First-principles data

With HSE12s, we obtain for Mn2N (space group P63/mmc) (+3.6% biaxial strain in the (0001) plane, other dimensions held) a density of states within about 0.2 eV of the Fermi level of 0.286 states/eV per atom, an energy relative to the unstrained cell of 34.45 meV/atom and a mean in-plane stress, positive in tension of 15.71 GPa.

Calculations on intermetallic Nb₂IrPt₅ (space group I4/mmm, #139) (-3% axial strain in the [100] direction) with PET-OMat-S (machine-learned potential) yield a lowest optical phonon at the zone centre (negative if imaginary) of 48.65 cm⁻¹.

Calculations on Ag₄IClBr₂ (space group I4̄, #82) with GGA-PBEsol yield a formation energy of -0.37 eV per atom.

With r²SCAN, we obtain for Sr₂Ca₂Sb₂S (space group I4/mmm, #139) a formation energy of -1.58 eV per atom.

With LDA, we obtain for B₂NP (space group I4̄2d, #122) (remark: doubtful: it includes the strain energy of another functional's geometry) a formation energy of -0.76 eV per atom.

Calculations on KNaCa₂Br₆ (potassium sodium calcium bromide) (space group R3, #146) with GGA-PBEsol yield a hole mass (harmonic mean over directions) of 0.996 m_e, a shear modulus (Hill average) of 8.14 GPa, a Young's modulus (Hill average) of 21.75 GPa, an elastic constant C11 of 33.07 GPa and an elastic constant C12 of 18.23 GPa.

Calculations on YScV₂O₈ (yttrium scandium vanadium oxide) (space group I4̄m2, #119) with LDA yield a formation energy of -3.29 eV per atom.

Calculations on chalcopyrite-type CuPN₂ (+2.25% axial strain in the [110] direction) with GGA-PBEsol (remark: without LO-TO splitting) yield a highest zone-center phonon frequency of 977 cm⁻¹.